DFT results

- hydroxylated α-cristobalite SiO2(101) with 4.9 single silanols per nm², reaction O-GaMe2* + H2O + H2O → O-GaMe(OH)* + CH4 + H2O (co-reactant's ligand exchange; following O-H* + GaMe3 → O-GaMe2* + CH4; the grafted Ga is bonded to one O and one OH of the surface), 1.63 nm² cell: r2SCAN+rVV10 (remark: not checked against measurements) joint adsorption energy of the two molecules in the pre-reaction state, bound if negative -1.60 eV, overall reaction energy, from separated reactants to separated products -1.16 eV, E_rxn with the gaseous product still adsorbed, relative to the separated reactants -2.24 eV, total desorption energy for the two gaseous byproducts 1.08 eV